DFT results

* Cu2O(100) with 5.6 bridging OH per 100 Å² (model for the native oxide on copper), reaction MoCp2H2 → MoH(C5H5)2* + H* (MoCp2H2 = bis(cyclopentadienyl)dihydridomolybdenum), 1.43 nm² supercell: HSE06-D3(BJ)//r²SCAN+rVV10 (remark: r2SCAN+rVV10 missed its lab check on barriers; a lower path may exist) activation barrier (from the adsorbed state) 2.16 eV, transition-state energy (relative to the separated reactants) 0.98 eV
* hydroxylated monoclinic ZrO2(-111), with 4.5 bridging OH per nm², reaction O-H* + HfCp2Me2 → O-Hf(C5H5)2Me* + CH4 (HfCp2Me2 = bis(cyclopentadienyl)dimethylhafnium), 1.33 nm² cell: optB88-vdW//r²SCAN+rVV10 (remark: r2SCAN+rVV10 missed its lab check on barriers; includes a rearrangement of the surface) activation barrier (from the adsorbed state) 0.45 eV
* Br-terminated Si(100)-(2×1), one Br per dimer atom, etch step Br2(g) → Br (held as an anion, near the surface but with no covalent bond to it) + Br (on its neighbour Si and the site's own Si), with the surface's Si-Si (the named bond) parted (the first reaction of Br2 near the Si-Si back bond of (*Si)2SiBr2; once the site has reacted with 1 Br2), 1.18 nm² surface cell: HSE06-D3(BJ)//r²SCAN+rVV10 with a ωB97M-V cluster correction (remark: r2SCAN+rVV10 missed its lab check on barriers; another bond may react more easily; includes the strain of a crowded layer; one ligand starts as a bridge to another atom) activation barrier (from the adsorbed state) 1.64 eV, transition-state energy (relative to the separated reactants) 1.41 eV, reverse barrier 0.38 eV, overall barrier (largest rise from any state to a later one) 1.64 eV
* α-cristobalite SiO2(101) surface with a single-silanol density of 4.9 nm⁻², reaction O-WCl4* + H2O → O-WCl3(OH)* + HCl (co-reactant's ligand exchange; following O-H* + WCl5 → O-WCl4* + HCl; the grafted W is bonded to one O and one OH of the surface), 1.63 nm² surface cell: RPBE//r²SCAN+rVV10 (remark: r2SCAN+rVV10 missed its lab check on barriers; the saddle may be that of another motion) activation barrier (from the adsorbed state) 0.98 eV, transition-state energy (relative to the separated reactants) 0.00 eV, reverse barrier (from the adsorbed products) 0.02 eV, overall barrier (largest rise from any state to a later one, desorption included) 0.98 eV
* fluorinated bixbyite In2O3(111), with 3.4 F per nm², ligand transfer F* + Sn(acac)2 → acac* + SnF(acac), which hands acac to a top In atom (originally bonded to 3 O and 3 F), 1.78 nm² cell: r²SCAN+rVV10 (remark: this method missed its lab check on barriers; a higher saddle may lie on the way; a lower path may exist; the barrier may be largely the molecule's release from another site) activation barrier (from the adsorbed state) 0.91 eV, transition-state energy (relative to the separated reactants) -0.67 eV, reverse barrier (from the adsorbed products) 1.39 eV
* a-Si3N4 surface bearing 4.3 NH2 groups and 4.3 NH groups per nm², reaction Ru(C6H6)(chd) → Ru(C6H6)* + chd (Ru(C6H6)(chd) = (benzene)(1,3-cyclohexadiene)ruthenium), 1.16 nm² supercell: HSE06-D3(BJ)//r²SCAN+rVV10 (remark: r2SCAN+rVV10 missed its lab check on barriers; a lower path may exist; from a constrained structure, not a true saddle; its edge-sharing tetrahedra may be unusually reactive; one patch of a glass that a learned potential made; the slab has a lower form) activation barrier (from the adsorbed state) 2.70 eV, transition-state energy (relative to the separated reactants) 1.67 eV
* fluorinated bixbyite Y2O3(111), with 3.1 bridging F per nm², etch step HF(g) → F (on 3 Y) + H (on 1 O) (HF splitting its H-F bond, starting over Y and O), 1.94 nm² cell: r²SCAN+rVV10 (remark: not checked against measurements; no saddle was found) activation barrier (from the start of the path) 0.00 eV
* hydrogen-terminated GaN(0001) surface, reaction SiH4(g) + H* → SiH3* + H2(g) (exchange with a surface group; the molecule's Si atom gives one of its own H atoms to the leaving group, and takes the surface's) at a surface Ga atom, 3/4 ML H, 1.05 nm² supercell: HSE06-D3(BJ)//r²SCAN+rVV10 (remark: not checked against measurements; the saddle covers only part of the step) activation barrier (from the adsorbed state) 1.06 eV, transition-state energy (relative to the separated reactants) 0.37 eV, reverse barrier (from the adsorbed products) 0.90 eV
* GaAs(110), with one OH on each top Ga and one H on each top As, etch step *Ga + *AsH + HF(g) + HF(g) → *Ga-F + *AsH-H + HF(g) (HF splitting its H-F bond over Ga and AsH, with a second HF as the proton's relay), 1.35 nm² surface cell: rev-vdW-DF2//r²SCAN+rVV10 (remark: not checked against measurements; the surface is metastable, as it has a lower form) activation barrier (from the adsorbed state) 2.33 eV, transition-state energy (relative to the separated reactants) 0.60 eV, reverse barrier (from an intermediate) 0.85 eV
* otherwise H-covered Ge(001)-2×1, reaction SiH4(g) → SiH3* + H* (dissociative adsorption; SiH3 goes to the Ge atom and H to the Sn atom) at the two atoms of one dimer (bare Ge and bare Sn), 2.56 nm² cell: rev-vdW-DF2//r²SCAN+rVV10 (remark: r2SCAN+rVV10 missed its lab check on barriers) activation barrier (from the adsorbed state) 1.55 eV, transition-state energy (relative to the separated reactants) 1.30 eV, reverse barrier 2.23 eV, overall barrier (largest rise from any state to a later one) 1.55 eV
* clean tungsten (110) surface, reaction HfCp(NMe2)3 → Hf(C5H5)(NMe2)2* + NMe2* (HfCp(NMe2)3 = (cyclopentadienyl)tris(dimethylamido)hafnium), 1.13 nm² supercell: RPBE//r²SCAN+rVV10 (remark: r2SCAN+rVV10 missed its lab check on barriers; crowded by its periodic images; the adsorbed molecule has a nearly broken bond) activation barrier (from the adsorbed state) 1.16 eV
* otherwise H-covered 4H-SiC(0001) with bilayer steps, reaction Al(CH3)3(g) → Al(CH3)2* + CH3* (dissociative adsorption) at two neighbouring atoms of a step's edge (bare C and bare C), 2.62 nm² cell: HSE06-D3(BJ)//r²SCAN+rVV10 (remark: r2SCAN+rVV10 missed its lab check on barriers; a barrierless path may exist; a lower path may exist; a spin crossing wasn't calculated; its electronic state is in doubt) activation barrier (from the adsorbed state) 1.18 eV, transition-state energy (relative to the separated reactants) 0.56 eV, reverse barrier 4.24 eV, overall barrier (largest rise from any state to a later one) 1.18 eV